compound, symmetry, case, method, result
monoclinic ZrTiN2(100) surface, #12, 6.7 Å thick film, GGA-PBE, mean nearest-neighbour distance 2.127 Å; distance between the top and bottom atomic planes of the slab 4.618 Å; minimum distance between any two atoms 2.018 Å
PtNiAl2, P4/mmm, "(110) surface, 8.4 Å film", GGA-PBEsol, mean nearest-neighbour distance 2.486 Å; distance between the top and bottom atomic planes of the slab 6.446 Å; minimum distance between any two atoms 2.387 Å
MnP-type PdSn(010) surface, -, 7.9 Å thick film, r²SCAN, mean nearest-neighbour distance 2.654 Å; distance between the top and bottom atomic planes of the slab 5.943 Å; minimum distance between any two atoms 2.625 Å
TaVC2, P4/mmm, "(110) surface, 8.6 Å film", GGA-PBEsol, mean nearest-neighbour distance 2.061 Å; distance between the top and bottom atomic planes of the slab 6.589 Å; minimum distance between any two atoms 1.926 Å
monoclinic HfZrS3Se, #6, "free-standing 2D crystal, 2 ML", PBE+D3(BJ), mean nearest-neighbour distance 2.561 Å; thickness excluding van der Waals radii 8.959 Å; average spacing between adjacent layers 5.875 Å
monoclinic GeC5Si2(010) surface, #8, 7.5 Å thick film, r²SCAN, mean nearest-neighbour distance 1.677 Å; distance between the top and bottom atomic planes of the slab 6.163 Å; minimum distance between any two atoms 1.435 Å
NiCuAl, -, "film with its surfaces parallel to the (110) planes, roughly 12 Å in thickness, outermost Al sites occupied by Sn", GGA-PBEsol, mean nearest-neighbour distance 2.436 Å; thickness excluding van der Waals radii 11.19 Å; nearest-neighbor distance between a substituted site and the rest of the film 2.520 Å
rhombohedral W3Mo(0001) surface, #166, 5.5 Å thick film, GGA-PBE, mean nearest-neighbour distance 2.555 Å; distance between the top and bottom atomic planes of the slab 3.978 Å; minimum distance between any two atoms 2.530 Å
tetragonal ZnO(100) surface, #136, 5.6 Å thick film, GGA-PBE, mean nearest-neighbour distance 1.891 Å; distance between the top and bottom atomic planes of the slab 3.140 Å; minimum distance between any two atoms 1.876 Å
MoNi, P4/mmm, "(110) surface, 5.5 Å film", GGA-PBEsol, mean nearest-neighbour distance 2.529 Å; distance between the top and bottom atomic planes of the slab 3.606 Å; minimum distance between any two atoms 2.498 Å
monoclinic WMoSe4, #12, "free-standing 2D crystal, 2 ML", r2SCAN+D3(BJ), mean nearest-neighbour distance 2.527 Å; thickness excluding van der Waals radii 9.867 Å; average spacing between adjacent layers 6.541 Å
orthorhombic AlBN2(010) surface, #26, 10.0 Å thick film, GGA-PBEsol, mean nearest-neighbour distance 1.656 Å; distance between the top and bottom atomic planes of the slab 8.153 Å; minimum distance between any two atoms 1.560 Å